formula; space group; method; result
Ti3S4Te2; P3m1; r²SCAN+D3(BJ); "density 4.489 g/cm³; mean distance to the nearest neighbour 2.492 Å; lattice constant a 3.515 Å; lattice constant c 18.22 Å; mean distance from the Ti site to its first shell of neighbours 2.416 Å"
Ca2TeF2; P-3m1; HSE; "density 3.873 g/cm³; mean distance to the nearest neighbour 2.441 Å; lattice constant a 4.175 Å; lattice constant c 6.979 Å; mean distance from the Te site to its 6 nearest neighbours 3.110 Å"
ZrNbMo2Si2; Pmn21; r²SCAN; "density 7.410 g/cm³; mean distance to the nearest neighbour 2.561 Å; lattice constant a 3.458 Å; lattice constant b 6.874 Å; lattice constant c 8.149 Å; mean distance from the Nb site to its 9 nearest neighbours 2.844 Å"
Hf2CrZn; P4/mmm; r²SCAN; "density 11.45 g/cm³; mean distance to the nearest neighbour 2.786 Å; lattice constant a 3.259 Å; lattice constant c 6.480 Å; mean distance from the Hf site to its 14 nearest neighbours 3.004 Å"